Computed values

* amorphous In-Zn oxide (In:Zn = 2:1), In atom (bonded to 5 O; 3.92 Å from the defect) at an O vacancy holding two H (charge +2; as one H on metal and a hydroxyl; the missing O was bonded to 4 In; nearest metals In at 1.9 Å, In at 2.4 Å, In at 2.5 Å, In at 2.9 Å and Zn at 3.5 Å): r2SCAN (remark: not checked against measurements; a learned potential made the glass; without the cell's charged background, about 0.2 eV higher per unit of positive charge; with the core hole its sign may differ) initial-state In 1s binding-energy shift (relative to its element's mean in the defect-free film) -0.11 eV, initial-state In 1s binding-energy shift (relative to the same atom without the defect) 0.19 eV